Computed values

non-crystalline (HfO₂)₀.₅₇₁(La₂O₃)₀.₂₄₂(ZrO₂)₀.₁₈₆ by r2SCAN+rVV10 (remark: a learned potential made the glass) -> harmonic heat capacity at 100 K 0.141 kJ/(kg K), harmonic heat capacity at 150 K 0.205 kJ/(kg K), harmonic heat capacity at 200 K 0.252 kJ/(kg K), harmonic heat capacity at 250 K 0.286 kJ/(kg K), harmonic heat capacity at room temperature 0.310 kJ/(kg K), harmonic heat capacity at 400 K 0.340 kJ/(kg K)